Simulation summary

Crystal  Space group  Theory  Result
intermetallic Ti5Ru  P6_3/mmc  PET-OMat-S (machine-learned potential)  V/N 16.7 A^3/atom
intermetallic BaNi3Zn2  P6/mmm  PET-OMat-S (machine-learned potential)  formation energy -0.13 eV/atom
Li3VF6  C2/c  PBEsol+SOC  highest spin magnetic moment among all atomic sites 1.846 Bohr magnetons; magnitude of the largest atomic orbital magnetic moment 0.150 Bohr magnetons
molybdenum triselenide (MoSe3)  Cmcm  LDA  V/N 23.6 A^3/atom